Computed values

* bare Mo(110), one impact of a neutral 5 eV H atom, incident along the normal, on a line that passes 0.87 Å from Mo at the top and 0.84 Å from Mo 2.1 Å below the top, slab at 0 K, depths below the host's highest atom, negative above it: r²SCAN molecular dynamics (remark: the total energy wasn't well conserved; one trajectory, not a mean; leaves out the loss to the electrons, which may be larger) E_kin,slab(t = 75.2 fs) 0.05 eV
* amorphous SiO2 with 4.1 OH per nm², reaction Ru(tmm)(CO)3 → Ru(tmm)(CO)2* + CO (Ru(tmm)(CO)3 = tricarbonyl(trimethylenemethane)ruthenium) at a full inhibitor layer of benzotriazole (bound by benzotriazole + OH* → C6H4N3* + H2O; 2.1 per nm²), less one molecule per cell,, 1.45 nm² cell: rev-vdW-DF2//r²SCAN+rVV10 (remark: not checked against measurements; a lower path may exist; from a constrained structure, not a true saddle; one patch of a glass that a learned potential made; the reference layer relaxed to a lower form; the slab has a lower form) apparent barrier (transition state vs. separated reactants) 1.52 eV, ΔE‡ (from the adsorbed state) 2.19 eV, E_TS(inhibited) − E_TS(uninhibited), each at its best site 0.44 eV
* a 3-layer stack of α-In2Se3 (fourfold side down) in AbBcA CbBaC AbBcA stacking, sites lettered from the bottom, anions in capitals: r²SCAN+rVV10 (remark: not checked against measurements) magnitude of the electrostatic potential step across a lone α-In2Se3 layer on this lattice 1.364 V
* 4H-SiC, Cl_C defect, 4H polytype, charge 0, spin 1/2, on the hexagonal site of C, about Cs symmetry, nucleus: Si with 3 C at 1.83 Å, 1 Cl at 2.51 Å and 3 Si at 2.63 to 2.64 Å, with the most spin: r²SCAN on HSE06 geometries (remark: the isotropic part lacks core polarization) ²⁹Si a_iso -165 MHz, anisotropic ²⁹Si hyperfine constant b (A∥ = a + 2b) -45.8 MHz
* the gas-phase dissociative electron attachment e⁻ + TaCl3I → TaCl2I⁻ + Cl: r²SCAN-D4//ωB97X-D3(BJ) (remark: not checked against measurements) minimum energy thermochemically required for the reaction at 0 K 2.97 eV
* Pt (Fm-3m), Sn on Pt's site at the top of the slip by 1/6[11-2] on (111): DFT (r2SCAN) (remark: not checked against measurements) ΔE_seg (site adjacent to the fault plane, nearest position, negative = segregation favored) -0.138 eV, Δγ per 1% of sites (dilute random solution estimate) -7.5 mJ/m²
* gaseous Ru(CO)(PMe3)⁻, doublet, anion of: carbonyl(trimethylphosphine)ruthenium: r²SCAN-D4//ωB97X-D3(BJ) ΔE_elec (quartet − doublet) 0.35 eV
* am-InGaZnO4, In atom (bonded to 6 O; 3.36 Å from the defect) at an O vacancy holding two H (charge 0; as two H on metals; the missing O was bonded to 3 In and 1 Ga; nearest metals Ga at 1.7 Å, In at 2.1 Å, In at 2.3 Å, In at 2.6 Å and Zn at 3.4 Å): DFT (r2SCAN) (remark: not checked against measurements; a learned potential made the glass; with the core hole its sign may differ) initial-state indium 1s core-electron binding energy minus its mean value in the film without defects -0.09 eV, initial-state In 1s core-level shift (CLS) from the same atom's binding energy in the pristine structure -0.09 eV